Relaxed structures from a DFT study of interstitial O near the interface of amorphous HfO2 on amorphous SiO2

They can include metastable forms and reference structures, such as a clean host or a free molecule. Learned potentials proposed many of the starting structures, and made any amorphous part.

A periodic cell (Hf80O301Si70, charge -2), relaxed in HSE06:
451
Lattice="11 11 0 -11 11 0 0 0 24.3671" pbc="T T T"
O 7.053 14.752 0.009
Hf -2.949 7.38 0.111
O -3.981 14.554 0.114
Hf 3.295 10.802 0.207
Si -2.902 13.335 0.218
Si 7.983 13.423 0.16
Hf -7.65 10.786 0.253
Hf -2.926 18.322 0.269
O 0.822 8.649 0.455
O 1.381 14.167 0.492
O 1.197 3.299 0.56
O 0.863 19.784 0.593
Hf -6.664 7.593 0.914
Hf 4.32 7.642 0.898
O 6.978 12.32 0.868
O -1.704 2.875 1.041
O -3.825 12.186 0.967
Hf -0.263 15.593 1.04
O -2.085 16.266 0.955
Hf -0.407 4.653 1.129
O -1.553 13.658 1.088
O -4.74 8.025 1.188
O 6.164 8.187 1.164
Hf -0.157 10.271 1.204
O 1.544 11.352 1.246
O -9.323 11.268 1.316
O -1.899 19.969 1.299
O -2.281 5.851 1.43
O -1.939 8.729 1.381
Hf 7.275 10.153 1.404
Hf -0.223 21.445 1.391
Hf -3.662 10.111 1.504
O -7.446 9.332 1.85
O 3.369 9.279 1.886
O 8.987 11.308 1.924
O -6.966 11.946 1.883
O 3.919 11.926 1.853
O -1.783 11.12 2.086
Hf -8.754 13.114 2.061
Hf 2.254 13.214 2.168
O 0.665 5.885 2.283
O 0.568 17.009 2.257
O -2.878 17.962 2.261
O 3.503 6.708 2.503
O -6.765 14.418 2.548
O 4.257 14.356 2.457
O 3.394 17.733 2.462
Hf 5.679 12.947 2.692
Hf -5.281 13.004 2.724
O 0.168 1.412 2.909
O 0.266 9.101 2.922
O -5.118 10.828 2.927
O 5.775 10.82 2.905
O -3.53 14.049 2.939
O 7.379 14.035 2.925
Hf -2.965 16.122 2.97
O 0.138 20.166 2.996
Hf -1.753 1.943 3.097
Hf -3.138 4.998 3.141
Hf -1.719 12.941 3.134
O 0.336 12.861 3.118
O -1.193 4.166 3.195
Hf 1.692 7.619 3.233
O 1.923 14.939 3.195
Hf 1.553 18.69 3.196
O -3.412 9.166 3.304
O 7.566 9.304 3.254
O -1.151 15.182 3.252
Hf -1.762 19.264 3.334
O 1.505 3.464 3.397
Hf -1.607 8.325 3.419
Hf -7.256 10.497 3.488
Hf 3.701 10.481 3.494
O -5.061 5.497 3.574
Hf 3.838 16.024 3.602
Hf 4.115 5.118 3.698
O -4.903 16.435 3.668
O -8.431 12.053 3.919
O 2.567 12.074 3.989
Hf 0.398 4.992 4.305
O -2.658 6.688 4.256
Hf 0.401 16.062 4.292
O -0.07 7.115 4.411
O -8.25 8.827 4.417
O -2.807 11.617 4.375
O 8.165 11.664 4.357
O -0.098 18.139 4.406
O 2.771 8.767 4.483
O 2.213 5.981 4.59
O -5.605 12.72 4.64
O 5.377 12.72 4.644
O -2.601 17.593 4.57
O 2.171 17.082 4.664
Hf -4.319 10.133 4.833
Hf 6.662 10.13 4.833
Hf 1.122 1.99 4.976
Hf 1.078 12.906 5.11
O -0.991 2.359 5.159
O -6.308 10.204 5.205
O 4.669 10.198 5.208
O -1.035 13.277 5.249
O -1.69 9.086 5.324
O -7.107 14.891 5.328
O 3.904 14.924 5.335
O -1.797 20.098 5.318
O -3.368 4.437 5.375
O -4.861 8.204 5.399
O 6.156 8.207 5.427
Hf -4.482 6.249 5.557
O 4.537 6.29 5.555
O 4.478 17.324 5.568
O -10.721 11.178 5.668
O 1.286 14.844 5.697
Hf -4.359 17.194 5.667
O 1.282 3.886 5.809
O 0.286 11.135 5.776
O -3.452 15.371 5.769
O -0.821 5.287 6.002
Hf 9.195 11.335 6.045
Hf -6.891 8.385 6.091
Hf 4.172 8.366 6.115
Hf -1.82 11.355 6.121
O -0.786 16.285 6.053
Hf -1.171 7.28 6.215
Hf -1.231 18.303 6.186
Hf -6.542 13.213 6.341
Hf 4.466 13.224 6.341
Hf -1.957 3.633 6.523
Hf 2.765 5.155 6.562
O -8.565 12.651 6.607
Hf -1.887 14.626 6.634
Hf 2.76 16.183 6.566
O -3.712 10.668 6.692
O 7.292 10.678 6.684
O 2.459 12.649 6.677
O -2.978 6.751 7.006
O 0.455 8.005 7.148
O 8.389 12.839 7.136
O -2.959 17.822 7.148
O 0.443 19.05 7.122
O -2.615 12.827 7.232
Hf 0.813 21.079 7.203
O -8.238 9.701 7.326
Hf 0.799 10.033 7.341
O 3.163 7.021 7.416
O 2.76 9.715 7.387
O -6.118 11.559 7.526
O 4.896 11.574 7.544
O 3.18 18.021 7.466
O -5.106 13.868 7.637
O 5.931 13.892 7.605
O -1.224 10.319 7.816
O 9.812 10.344 7.758
O 3.429 3.692 7.94
O 5.088 8.733 7.91
O -5.929 8.757 7.863
O 0.032 3.037 8.031
O 1.276 5.497 8.027
O 0.068 14.069 8.031
O 3.431 14.709 7.951
O 1.269 16.52 8.024
O -5.197 5.759 8.127
Hf -4.248 11.986 8.248
Hf 6.787 11.981 8.214
O -5.189 16.765 8.188
O -2.183 4.259 8.447
Hf 1.844 2.248 8.487
Hf 1.866 13.246 8.543
O -2.159 15.235 8.573
O -10.081 11.447 8.682
O 0.872 11.48 8.748
Hf 1.718 7.387 8.789
Hf 1.664 18.429 8.76
Hf -3.222 6.026 8.909
Hf -6.992 10.332 8.918
Hf 4.041 10.335 8.94
Hf -3.199 17.02 8.988
Hf -0.171 4.63 9.217
O -1.216 6.503 9.221
Hf -5.884 15.011 9.245
Hf 5.118 15.02 9.248
Hf -6.101 7.371 9.297
Hf -0.14 15.648 9.265
O -1.199 17.488 9.319
Hf 4.927 7.368 9.363
O -7.659 12.273 9.505
O 3.354 12.269 9.536
O -7.818 8.492 9.649
O 0.451 8.931 9.557
O -4.918 10.442 9.583
O 6.121 10.442 9.583
O 8.443 12.121 9.639
O 0.425 19.951 9.59
O 3.209 8.485 9.678
Hf 10.121 10.808 9.721
O -2.571 12.115 9.686
O -4.064 7.607 9.771
Hf -0.927 10.843 9.775
O 3.755 5.814 9.937
O 6.954 7.588 9.859
O 3.825 16.79 9.958
O -5.022 13.2 10.07
O 5.977 13.206 10.071
O -4.092 4.615 10.181
O -4.122 15.614 10.235
O 1.401 3.55 10.292
O 1.419 14.558 10.307
O 1.059 6.26 10.483
O 1.097 17.29 10.497
Hf -2.997 13.929 10.579
Hf 7.991 13.902 10.573
O -1.926 9.269 10.654
O 9.08 9.284 10.659
O -1.147 3.7 10.881
Hf -0.586 7.667 10.854
O -1.127 14.706 10.928
Hf -0.567 18.692 10.907
Hf -3.947 9.344 10.963
Hf 7.073 9.364 10.985
O -7.005 14.647 11.016
O 4.009 14.642 11.034
O -0.158 0.921 11.137
O -0.175 11.913 11.207
O -5.873 8.333 11.276
O 5.145 8.341 11.321
O -7.108 10.583 11.27
O 3.933 10.594 11.28
Hf 2.595 5.073 11.44
Hf -6.792 12.666 11.373
Hf 4.238 12.673 11.405
Hf 2.624 16.086 11.456
O -2.027 6.618 11.847
Hf 0.292 2.628 11.889
Hf 0.305 13.635 11.909
O -1.983 17.663 11.953
Si -6.807 9.303 12.198
Si 4.197 9.315 12.221
O -3.663 10.868 12.157
O 7.341 10.878 12.188
O -8.615 12.896 12.35
O 2.4 12.889 12.366
O -3.143 13.425 12.435
O 7.889 13.42 12.44
O 0.352 7.844 12.559
O 0.381 18.956 12.591
O -3.731 8.184 12.943
O -5.567 12.551 12.897
O 5.468 12.575 12.936
O 1.007 4.359 13.001
O 3.499 5.919 13.002
O 7.278 8.222 13.002
O -8.046 8.7 13.042
O 2.913 8.725 13.002
Si -4.004 12.178 13.022
O 1.061 15.382 12.974
O 3.507 16.907 13.036
Si 7.028 12.188 13.061
Si -2.611 7.014 13.269
O -5.769 9.724 13.408
O 5.208 9.744 13.449
Si -2.569 18.099 13.362
O 0.343 1.932 13.787
Si -9.138 12.436 13.844
O 0.351 12.985 13.809
Si 1.856 12.445 13.856
O -9.025 10.863 14.006
O 1.89 10.868 13.99
O -3.306 5.805 14.079
Si 0.044 7.584 14.106
Si -4.804 8.656 14.122
Si 0.085 18.656 14.133
Si 6.185 8.687 14.164
O -3.241 16.911 14.216
O -1.562 7.745 14.268
Si 2.255 9.368 14.349
O -1.32 15.184 14.262
O -1.514 18.862 14.333
O -1.351 4.166 14.382
Si 4.339 6.063 14.361
O -5.595 7.295 14.409
O 5.375 7.33 14.442
Si -8.665 9.368 14.394
Si 0.273 15.599 14.415
Si 4.35 17.044 14.393
Si 0.249 4.565 14.463
O -3.572 11.918 14.558
O 7.497 11.917 14.588
O -5.889 15.649 14.584
O 5.055 15.598 14.647
O 0.437 17.181 14.64
O 0.429 6.146 14.697
O 0.93 8.655 14.912
O -8.176 13.14 14.914
O 2.821 13.128 14.931
O 1.013 19.663 14.975
Si -2.635 4.797 15.161
Si -2.545 15.787 15.154
O -3.91 9.371 15.263
O 7.091 9.396 15.306
O 3.337 9.346 15.539
O -7.583 9.353 15.595
O 3.473 6.286 15.731
Si 7.762 10.845 15.741
Si -3.355 10.855 15.722
O -3.737 14.845 15.748
O -3.789 3.817 15.773
O 0.74 3.891 15.849
O 0.752 14.945 15.811
O 3.544 17.338 15.786
Si -5.352 14.95 15.945
Si 5.596 14.893 16.007
O 9.327 10.889 16.204
O -5.996 13.493 16.239
O -1.823 10.958 16.254
O 4.94 13.439 16.329
O -2.043 5.641 16.405
Si -7.531 13.022 16.383
Si 3.384 12.998 16.433
O -1.791 16.431 16.426
O 0.273 12.51 16.823
O 0.412 1.418 16.854
Si 3.388 9.963 17.021
O -4.243 11.252 17.002
O 3.052 11.528 16.986
O -7.745 11.55 16.975
Si 0.97 2.941 17.128
Si -7.6 9.965 17.085
O 7.017 11.271 17.099
Si 0.886 14.006 17.11
Si 4.177 6.196 17.192
O -5.905 15.85 17.194
Si 4.315 17.244 17.216
O 5.066 15.799 17.26
O 2.573 2.948 17.366
O -5.447 7.273 17.392
Si 10.1 11.639 17.429
Si -1.004 11.713 17.436
O 2.482 13.946 17.391
O 5.226 7.384 17.505
O 4.877 9.909 17.526
O -6.215 9.724 17.818
Si -2.022 5.756 18.004
O 2.467 9.074 17.991
O -8.651 9.168 18.012
Si -2.089 16.74 17.973
O -3.448 17.54 18.054
O -1.764 1.795 18.189
Si -4.817 10.365 18.199
Si 6.233 10.377 18.165
O 3.046 6.431 18.326
O -1.853 12.846 18.256
O 3.25 17.628 18.366
O 0.25 3.432 18.497
O -0.681 6.515 18.468
O -3.909 9.072 18.549
O -0.598 10.61 18.545
O 0.135 14.531 18.453
O -3.233 6.591 18.576
Si 6.423 7.505 18.584
O 7.003 9.013 18.575
O 10.45 10.575 18.602
O -0.892 17.616 18.566
O -2.2 4.305 18.665
Si -4.474 7.556 18.653
O -2.318 15.373 18.788
Si -1.245 3.08 19.035
Si 2.642 7.85 19.04
Si -1.323 14.149 19.076
Si 2.613 18.957 19.07
O -4.976 11.312 19.472
O 5.985 11.267 19.464
O 1.22 18.548 19.682
O 1.252 7.641 19.764
Si -0.286 7.237 19.855
Si -0.323 18.253 19.925
Si -1.074 10.212 20.044
O 5.972 7.054 20.072
O -5.175 7.236 20.067
O -1.111 8.604 20.141
Si 9.945 10.241 20.112
O 3.724 8.314 20.158
O -7.432 8.473 20.283
O -1.073 19.642 20.284
O -2.534 10.8 20.386
O 8.458 10.805 20.363
O -1.315 2.855 20.645
Si -3.933 11.543 20.667
Si 7.036 11.508 20.652
O -1.322 13.933 20.69
O -3.759 13.126 20.824
O 7.212 13.094 20.78
O -0.527 6.191 21.07
Si 4.783 7.503 21.083
Si -6.326 7.631 21.126
O -0.037 10.885 21.084
O -0.491 17.198 21.134
O 10.942 10.944 21.178
Si -2.631 2.856 21.602
O 3.991 6.234 21.683
Si -2.621 13.897 21.672
O 3.916 17.325 21.698
O -3.152 4.34 21.937
O 6.369 10.92 21.973
O -4.609 10.965 21.994
O -3.186 15.345 22.093
O 5.432 8.463 22.22
O -5.598 8.538 22.27
O 1.077 7.487 22.541
O 1 12.848 22.538
O 1.039 1.909 22.574
Si -0.317 6.597 22.631
Si 0.447 11.314 22.557
Si -10.523 11.374 22.637
O 5.252 15.28 22.568
O 1.039 18.637 22.582
O 2.682 15.063 22.709
Si -0.231 17.578 22.698
O 2.617 4.127 22.774
O -5.776 15.217 22.752
Si 3.906 16.149 22.835
Si 3.903 5.145 22.897
O 1.731 10.261 22.896
Si 6.137 9.71 22.987
Si -4.842 9.767 23.015
O -9.218 10.338 22.966
O 8.543 13.074 23.024
Si -4.272 4.673 23.07
O -1.535 7.491 23.131
O -2.385 13.065 23.053
Si -4.292 15.606 23.268
O -1.5 18.315 23.293
Si 2.078 13.723 23.414
Si 1.984 2.838 23.523
O -4.173 6.206 23.463
Si 1.64 8.66 23.459
O 0.148 16.316 23.624
Si 1.621 19.74 23.566
O -0.211 5.358 23.669
O 7.503 9.321 23.75
O -0.579 10.963 23.723
O -4.262 17.124 23.737
O 3.216 8.638 23.811
O -3.476 9.368 23.789
O 10.498 11.094 23.85
O 3.226 12.656 23.798
O -7.784 8.636 23.863
O 5.237 10.325 24.202
O -7.904 12.843 24.156
O 3.89 5.956 24.277
O -5.703 10.356 24.256
O 3.976 16.909 24.253
